DFT results

NbMoS4, atomically thin sheet, -2% biaxial strain in its plane
functional: PET-OMat-S (machine-learned potential)
energy relative to the unstrained cell: 9.710 meV/atom
mean in-plane stress, positive in tension: -2.561 N/m

cubic strontium titanium trioxide (Pm-3m), +1.5% biaxial strain in the (001) plane
functional: PET-OMAD-S (machine-learned potential)
energy relative to the unstrained cell: 5.805 meV/atom
mean in-plane stress, positive in tension: 5.125 GPa